{"compound": "short-circuited TiN(111)/Al0.67Sc0.33N(0001)/TiN(111) capacitor with a wurtzite film and Ti-terminated electrodes", "system": "8 cation planes thick, ordered alloy with zigzag chains of the rarer cation, rock-salt TiN strained to fit the film, abrupt single-domain model, with Al in place of all the outermost cations at its top interface, polarized toward the top interface", "method": "LDA on r²SCAN+rVV10 geometries", "remark": "not checked against measurements; the electrode is strained by up to 5.6%", "out-of-plane electric field in the film (negative if it opposes the polarization) [MV/cm]": 5.3}
{"compound": "shorted capacitor of wurtzite AlN (0001) on Pt(111) and under Ti-ended TiN(111)", "system": "8 cation planes thick, fcc Pt and rock-salt TiN strained to fit the film, abrupt single-domain model, polarized toward the top interface", "method": "r²SCAN+rVV10", "remark": "not checked against measurements; an electrode reconstructed", "out-of-plane electric field in the film (negative if it opposes the polarization) [MV/cm]": -5.1}
{"compound": "MFM capacitor at V = 0 (film: Pca21 Hf0.5Zr0.5O2 (001), both electrodes: TaN (111) with Ta termination)", "system": "ordered alloy slab spanning 8 cation planes, NaCl-structure TaN constrained to the film's in-plane lattice, one domain, abrupt interfaces, 1/2 extra nitrogen per outermost cation at the top interface, P referenced to cubic fluorite and pointing away from that interface", "method": "PBEsol on r²SCAN+rVV10 geometries", "remark": "not checked against measurements; an electrode reconstructed", "out-of-plane electric field in the film (negative if it opposes the polarization) [MV/cm]": 4.1}
{"compound": "MFM capacitor of tetragonal (P4mm) KNbO3 (001) with its VN(001) top and bottom electrodes shorted", "system": "16 cation planes thick, ending in NbO2 below and KO above, rock-salt VN strained to fit the film, started as one domain, polarized away from the top interface", "method": "r²SCAN+rVV10", "remark": "not checked against measurements; sensitive to the k-mesh; carriers spilled into the film in r2SCAN+rVV10, so barriers and fields reflect a pinned band edge, not the interface", "out-of-plane electric field in the film (negative if it opposes the polarization) [MV/cm]": 0.7}
{"compound": "tetragonal (P4mm) BaTiO3(001) sandwiched between short-circuited Pt(001) electrodes", "system": "17 cation planes, BaO-terminated, fcc Pt strained to the film, abrupt single-domain model, Sr in place of all the outermost cations at the top interface, polarized away from the top interface", "method": "PBEsol on r²SCAN+rVV10 geometries", "remark": "not checked against measurements", "out-of-plane electric field in the film (negative if it opposes the polarization) [MV/cm]": 0.7}
{"compound": "a shorted capacitor of polar (Pca21) Hf0.5Zr0.5O2 (111) between Rh(111) electrodes", "system": "6 cation planes thick, ordered alloy, fcc Rh strained to fit the film, abrupt single-domain model, polarization counted from cubic fluorite, with 1/2 O removed and 1/2 F added for each outermost cation at its top interface, polarized toward the top interface", "method": "r²SCAN+rVV10", "remark": "not checked against measurements", "out-of-plane electric field in the film (negative if it opposes the polarization) [MV/cm]": -0.2}
{"compound": "a shorted capacitor of polar (Pca21) Hf0.5Zr0.5O2 (001) between Mo(110) electrodes", "system": "8 cation planes thick, ordered alloy, bcc Mo strained to fit the film, abrupt single-domain model, polarization counted from cubic fluorite, with 1/2 O removed and 1/2 N added for each outermost cation at its top interface, polarized toward the top interface", "method": "RPBE on r²SCAN+rVV10 geometries", "remark": "not checked against measurements", "out-of-plane electric field in the film (negative if it opposes the polarization) [MV/cm]": -0.7}
{"compound": "metal–ferroelectric–metal stack (P4mm KNbO3 (001) film, RhAl (001) electrodes with Rh termination, short-circuited)", "system": "16 cation planes thick, ending in NbO2 below and KO above, CsCl-type RhAl strained to fit the film, abrupt single-domain model, polarized toward the top interface, reached by spontaneous reversal from the opposite polarity", "method": "r²SCAN+rVV10", "remark": "not checked against measurements; the electrode is strained by up to 5.6%; sensitive to the k-mesh; carriers spilled into the film in r2SCAN+rVV10, so barriers and fields reflect a pinned band edge, not the interface", "out-of-plane electric field in the film (negative if it opposes the polarization) [MV/cm]": -0.7}
{"compound": "short-circuited Pt(111)/wurtzite Al0.67Sc0.33N(0001)/Pt(111) capacitor", "system": "8 cation planes thick, ordered alloy with zigzag chains of the rarer cation, fcc Pt strained to fit the film, abrupt single-domain model, with Hf in place of all the outermost cations at its top interface, polarized toward the top interface", "method": "PBEsol on r²SCAN+rVV10 geometries", "remark": "not checked against measurements", "out-of-plane electric field in the film (negative if it opposes the polarization) [MV/cm]": -3.0}
{"compound": "short-circuited RuAl(110)/Hf0.5Zr0.5O2(001)/RuAl(110) capacitor with a ferroelectric Pca2_1 film", "system": "8 cation planes thick, ordered alloy, CsCl-type RuAl strained to fit the film, abrupt single-domain model, polarization counted from cubic fluorite, with 1 O added for each outermost cation at its top interface, polarized toward the top interface", "method": "PBEsol on r²SCAN+rVV10 geometries", "remark": "not checked against measurements", "out-of-plane electric field in the film (negative if it opposes the polarization) [MV/cm]": -0.3}
{"compound": "a shorted capacitor of polar (Pca21) Hf0.5Zr0.5O2 (001) between W(110) electrodes", "system": "8 cation planes thick, ordered alloy, bcc W strained to fit the film, abrupt single-domain model, polarization counted from cubic fluorite, with V in place of all the outermost cations and 1/2 O added for each outermost cation at its top interface, polarized away from the top interface", "method": "RPBE on r²SCAN+rVV10 geometries", "remark": "not checked against measurements; sensitive to spin", "out-of-plane electric field in the film (negative if it opposes the polarization) [MV/cm]": 0.0}
{"compound": "short-circuited VN(111)/ZnO(0001)/VN(111) capacitor with a wurtzite film and N-terminated electrodes", "system": "t_FE = 8 cation layers, VN (rock salt) strained to the FE, abrupt interfaces, single domain", "method": "r²SCAN+rVV10", "remark": "not checked against measurements; an electrode reconstructed; a band edge is near the Fermi level in r2SCAN+rVV10, so carriers may spill into the film", "out-of-plane electric field in the film (negative if it opposes the polarization) [MV/cm]": -4.1}
{"compound": "ferroelectric Pca2_1 Hf0.5Zr0.5O2(001) film sandwiched between Al(111) electrodes under short-circuit conditions", "system": "8-cation-plane slab with ordered cations, fcc Al epitaxially strained to the slab, atomically abrupt contacts, no domain walls, zero of polarization at cubic fluorite", "method": "RPBE on r²SCAN+rVV10 geometries", "remark": "not checked against measurements; the electrode is strained by up to 6.9%", "out-of-plane electric field in the film (negative if it opposes the polarization) [MV/cm]": 1.0}
{"compound": "MFM capacitor at V = 0 (film: Pca21 Hf0.5Zr0.5O2 (001), both electrodes: VN (111) with N termination)", "system": "film thickness 8 cation planes, ordered cation arrangement, misfit strain taken up by rock-salt VN, sharp interfaces, no domain walls, P measured from cubic fluorite", "method": "r²SCAN+rVV10", "remark": "not checked against measurements; an electrode reconstructed; sensitive to spin", "out-of-plane electric field in the film (negative if it opposes the polarization) [MV/cm]": 8.7}
{"compound": "(001) slab of Hf0.5Zr0.5O2 in the polar orthorhombic Pca2_1 phase between the VO2 faces of shorted SrVO3(001) electrodes", "system": "8 cation planes thick, ordered alloy, cubic perovskite SrVO3 strained to fit the film, abrupt single-domain model, polarization counted from cubic fluorite", "method": "r²SCAN+rVV10", "remark": "not checked against measurements; the electrode is strained by up to 6.8%; an electrode reconstructed; sensitive to spin", "out-of-plane electric field in the film (negative if it opposes the polarization) [MV/cm]": 1.9}
{"compound": "ferroelectric Pca2_1 HfO2(111) film sandwiched between Ru(0001) electrodes under short-circuit conditions", "system": "6 cation planes thick, hcp Ru strained to fit the film, abrupt single-domain model, polarization counted from cubic fluorite, with 1/2 O removed for each outermost cation at its top interface, polarized toward the top interface", "method": "TASK on r²SCAN+rVV10 geometries", "remark": "not checked against measurements", "out-of-plane electric field in the film (negative if it opposes the polarization) [MV/cm]": -1.3}
{"compound": "a shorted capacitor of polar (Pca21) Hf0.5Zr0.5O2 (111) between Pt(111) electrodes", "system": "6 cation planes thick, ordered alloy, fcc Pt strained to fit the film, abrupt single-domain model, polarization counted from cubic fluorite, with Ta in place of all the outermost cations and 1/2 O added for each outermost cation at its top interface, polarized away from the top interface", "method": "PBEsol on r²SCAN+rVV10 geometries", "remark": "not checked against measurements; an electrode reconstructed", "out-of-plane electric field in the film (negative if it opposes the polarization) [MV/cm]": 3.2}
{"compound": "ferroelectric Pca2_1 ZrO2(001) film sandwiched between Ir(111) electrodes under short-circuit conditions", "system": "single-domain slab with 8 cation planes, fcc iridium strained to fit it, atomically abrupt interfaces, polarization measured from the cubic fluorite structure", "method": "RPBE on r²SCAN+rVV10 geometries", "remark": "not checked against measurements; the electrode is strained by up to 6.2%", "out-of-plane electric field in the film (negative if it opposes the polarization) [MV/cm]": 0.1}
{"compound": "ferroelectric Pca2_1 HfO2(001) film sandwiched between Mo(110) electrodes under short-circuit conditions", "system": "8 cation planes thick, bcc Mo strained to fit the film, abrupt single-domain model, polarization counted from cubic fluorite, with 1 O added for each outermost cation at its top interface, polarized toward the top interface", "method": "PBEsol on r²SCAN+rVV10 geometries", "remark": "not checked against measurements", "out-of-plane electric field in the film (negative if it opposes the polarization) [MV/cm]": 0.2}
{"compound": "short-circuited Ir/o-Hf0.5Zr0.5O2/Ir heterostructure (polar Pca2_1 phase, all layers (111)-oriented)", "system": "6 cation planes thick, ordered alloy, fcc Ir strained to fit the film, abrupt single-domain model, polarization counted from cubic fluorite, with 1/2 F added for each outermost cation at its top interface, polarized toward the top interface", "method": "PBEsol on r²SCAN+rVV10 geometries", "remark": "not checked against measurements", "out-of-plane electric field in the film (negative if it opposes the polarization) [MV/cm]": 1.7}
{"compound": "wurtzite Zn0.67Mg0.33O(0001) sandwiched between short-circuited Zr(0001) electrodes", "system": "film thickness 8 cation layers, ordered zigzag chains of the minor cation, hcp Zr constrained to the film's in-plane lattice, one domain", "method": "RPBE on r²SCAN+rVV10 geometries", "remark": "not checked against measurements; an interface reacted; carriers spilled into the film in r2SCAN+rVV10, so barriers and fields reflect a pinned band edge, not the interface", "out-of-plane electric field in the film (negative if it opposes the polarization) [MV/cm]": 4.6}
{"compound": "MFM capacitor at V = 0 (film: Pca21 Hf0.5Zr0.5O2 (001), both electrodes: RuO2 (100) with O termination)", "system": "8 cation planes thick, ordered alloy, rutile RuO2 strained to fit the film, abrupt single-domain model, polarization counted from cubic fluorite, with 1 O added for each outermost cation at its top interface, polarized toward the top interface", "method": "LDA on r²SCAN+rVV10 geometries", "remark": "not checked against measurements; carriers spilled into the film in r2SCAN+rVV10, so barriers and fields reflect a pinned band edge, not the interface", "out-of-plane electric field in the film (negative if it opposes the polarization) [MV/cm]": 8.2}
{"compound": "a shorted capacitor of polar (Pca21) ZrO2 (111) between Ru(0001) electrodes", "system": "6 cation planes thick, hcp Ru strained to fit the film, abrupt single-domain model, polarization counted from cubic fluorite, with 1/2 O removed and 1/2 N added for each outermost cation at its top interface, polarized toward the top interface", "method": "PBEsol on r²SCAN+rVV10 geometries", "remark": "not checked against measurements", "out-of-plane electric field in the film (negative if it opposes the polarization) [MV/cm]": -0.7}
{"compound": "shorted capacitor of polar (Pca21) Hf0.5Zr0.5O2 (001) on Ti-ended TiN(111) and under Ta-ended TaN(111)", "system": "8 cation planes thick, ordered alloy, rock-salt TiN and rock-salt TaN strained to fit the film, abrupt single-domain model, polarization counted from cubic fluorite, polarized away from the top interface", "method": "TASK on r²SCAN+rVV10 geometries", "remark": "not checked against measurements; an electrode reconstructed; the film became distorted at an interface", "out-of-plane electric field in the film (negative if it opposes the polarization) [MV/cm]": -4.6}